First-principles data

With LDA, we obtain for the (100) surface of Pb5Se2Te3 (I4/mmm) (4.5 Å film) a surface energy γ of 0.3 J m-2.
Calculations on a (110)-oriented Ag₂Cu₃ surface (P4/nmm, #129) (8.1 Å film) with PBEsol yield a surface energy γ of 1.4 J m-2.
With PET-OMAD-S (machine-learned potential), we obtain for Ag₂AlGaSTe₃ (P1, #1) a compression modulus of 49 GPa.
Calculations on Au2AgAlTe4 (I-42m) with r2SCAN yield a DOS near EF (about ±0.4 eV) of 0.527 states/eV per atom.
With PBEsol, we obtain for Zr_{Ta} in TaWGe (P31m, #157) (1 in 9) a DOS near EF (about ±0.4 eV) of 0.454 states/eV per atom.
With HSE06, we obtain for a (100)-oriented MgInAl surface (P4/nmm, #129) (9.3 Å film) (remark: doubtful: it includes the strain energy of another functional's geometry) a surface energy γ of 0.6 J m-2.
Calculations on VRu₂Si (P4₂/mmc, #131) with PBEsol yield an enthalpy of formation of -0.5 eV atom⁻¹.
With r2SCAN, we obtain for neutral Sc_{Al} (site 2 of 2) in ScIn₂Al₂N₅ (Cm, #8) (30-atom cell, from the pure elements) a ΔEf of -1.8 eV.
With vdW-DF2, we obtain for a (010)-oriented Ca₂PdCuAl₄ surface (Amm2, #38) (4.2 Å film) a theoretical bandgap of 0.0 eV.
Calculations on neutral V_{Sr} (site 2 of 2) in Sr₃ScIn₁₂ (P4/mmm, #123) (32-atom cell, from the pure elements) with r2SCAN+D3(BJ)-ATM yield a ΔEf of 2.2 eV.
Calculations on a (101) thin film of NbRh (about 11 Å thick, with Zr for the outermost Nb) with N12 yield a work function of 3.7 eV.
Calculations on Pd_{Rh} in La₅Rh₂Au (Fmmm, #69) (1 in 8) with r2SCAN yield a DOS near EF (about ±0.4 eV) of 1.041 states/eV per atom.
Calculations on Be_{Ir} in IrGe₄ (P3₁21, #152) (1 in 6) with r2SCAN yield a lattice parameter a of 6.219 angstrom, a lattice constant c of 7.831 angstrom, a ⟨dNN⟩ (dopant site, 8-fold coordination) of 2.565 angstrom and a relative change in volume per atom of -0.061 %.
Calculations on neutral V_{In} in Mg₂InN (R3̄m, #166) (28-atom cell) with r2SCAN yield a DOS near EF (about ±0.4 eV) of 0.244 states/eV per atom.
With HSEsol, we obtain for neutral Hᵢ in TiCoNi₂Al₄ (P4/mmm, #123) (32-atom cell) a DOS near EF (about ±0.4 eV) of 0.323 states/eV per atom.
Calculations on a (100) thin film of potassium cuprate(III) (about 9 Å thick, with Cs for the outermost K) with HISS yield a theoretical bandgap of 3.5 eV.